Simulation summary

amorphous Si61P25Al14 oxide
functional: r²SCAN+rVV10
remark: a learned potential made the glass
mass density: 2.290 g/cm^3
Young's modulus (Y): 59.9 GPa
average number of nearest neighbors per cation: 4.05
mean bond length ⟨d⟩: 1.618 Å
formation energy per atom: -2.81 eV atom⁻¹